Computed values

bare rutile GeO2(110), reaction Ge* + 2 BCl3(g) → [2 B in Ge's place, with 2 Cl adsorbed]* + GeCl4(g) at a top Ge atom (originally bonded to 5 O), 1.43 nm² cell | HSE06-D3(BJ)//r2SCAN+rVV10 (remark: not checked against measurements; sensitive to the slab's thickness) | reaction energy of the conversion -2.82 eV